{"formula": "monoclinic CsI2", "sg": "C2/m, #12", "case": "under biaxial strain of +2% in the (100) plane, other dimensions fixed", "xc": "DFT-r2SCAN", "strain energy per atom [meV per atom]": 2.350, "mean in-plane stress σ_∥ (positive = tensile) [GPa]": 0.313}
{"formula": "tetragonal Pd2LaMg2", "sg": "I4/mmm, #139", "xc": "DFT-HSE06", "calculated bandgap energy [eV]": 0.0}
{"formula": "trigonal SnSi3CGe3", "sg": "P3m1, #156", "xc": "AM05", "remark": "doubtful: it includes the strain energy of another functional's geometry", "formation energy per atom [eV atom⁻¹]": 0.2}
{"formula": "orthorhombic TaSc3O7", "sg": "C2221, #20", "xc": "DFT-PBEsol", "remark": "without LO-TO splitting", "ω_max(Γ) [cm⁻¹]": 928}
{"formula": "orthorhombic WSi2C3", "sg": "Imm2, #44", "case": "-0.75% uniaxial strain parallel to [001]", "xc": "DFT-PBEsol", "volume per atom [Å³ per atom]": 11}
{"formula": "orthorhombic Al2S2Se", "sg": "Immm, #71", "xc": "PET-MAD-S 1.6 (machine-learned potential)", "wavenumber of the lowest-lying optical phonon at the Brillouin zone centre (negative if imaginary) [cm⁻¹]": 70.94}
{"formula": "monoclinic ordered In0.5Al0.5Te", "sg": "C2/m, #12", "xc": "vdW-DF3-opt1", "remark": "doubtful: it includes the strain energy of another functional's geometry", "formation energy per atom [eV atom⁻¹]": -0.3}
{"formula": "wolframite-type TaGaO4", "case": "under biaxial strain of +2.4% in the (001) plane, other dimensions fixed", "xc": "MACE-MPA-0+D3(BJ) (machine-learned potential)", "strain energy per atom [meV per atom]": 16.37, "mean in-plane stress σ_∥ (positive = tensile) [GPa]": 9.449}